Simulation summary

HSE06+SOC gives BiBa₆P₃ in P2₁/m an undoped thermopower S at 600 K with relaxation time inversely proportional to the DOS of -138 μV/K and an undoped thermopower S at 900 K with relaxation time inversely proportional to the DOS of 63 μV/K. r2SCAN+SOC gives CuGeON in Pmc2₁ (remark: The undoped crystal's own electrons and holes change the coefficient by 10 μV/K or more up to 10¹⁸ per cm³ at 900 K, and the second set's often at heavier doping and lower temperature too. Those values hang on the gap, and on giving electrons and holes the same relaxation time. r2SCAN usually makes a gap too narrow. HSE06 gives these bands a gap of 2.30 eV) an undoped thermopower S at 600 K with relaxation time inversely proportional to the DOS of -912 μV/K and an undoped thermopower S at 900 K with relaxation time inversely proportional to the DOS of -620 μV/K.